First-principles data

the aqueous cleavage of the Si-N bond of Si(NH2)2F-N(SiH3)2 (a cluster model of silicon nitride) by H2PO4⁻, 3 further explicit waters, etchant at 1 mol/L, associative path by ωB97M-V/C-PCM//B3LYP-D4 (remark: this method missed its lab check; in ωB97M-V/SMD it lies below a neighboring minimum, so is no barrier from that side) → fourth transition-state free energy with respect to infinitely separated reactants (hydrogen transfer, 25 °C) -13.6 kJ/mol
the aqueous cleavage of the Ge-N bond of GeF3-NH2 (a cluster model of the oxidised surface of a nitride of Ge) by acid hydrolysis with H3O⁺, 3 further explicit waters, etchant at 1 mol/L, associative path by ωB97M-V/C-PCM//B3LYP-D4 (remark: this method missed its lab check) → G(TS4) − G(separated reactants), Ge-N breaks, 2 H transfers, 25 °C 43.8 kJ/mol, G_rel of the product complex (25 °C, reference: infinitely separated reactants) -67.4 kJ/mol
cleavage of the Si–O bond by aqueous HF₂⁻ in the Si(OSiH₃)F₂-OSiH₃ cluster model of SiO₂, 6 further explicit waters, etchant at 1 mol/L, associative path by r2SCAN-D4/SMD//B3LYP-D4 (remark: this method missed its lab check) → Gibbs free energy of the fourth transition state (Si-O bond cleavage) relative to the separated reactants at 25 °C 12.0 kJ/mol, G_rel of the product complex (25 °C, reference: infinitely separated reactants) -1.7 kJ/mol
Si etch reaction in which HF₂⁻(aq) accompanied by NH₄⁺(aq) cleaves the Si-Si bond of the model cluster SiHF₂-SiH₃, 3 further explicit waters, etchant at 1 mol/L, its parts already together, associative path by LC-ωPBE-D3(BJ)/SMD//B3LYP-D4 (remark: this method missed its lab check; in ωB97M-V/SMD it lies below a neighboring minimum, so is no barrier from that side) → G_rel of the 4th TS (2 hydrogen transfers, 25 °C, zero at separated reactants) 46.6 kJ/mol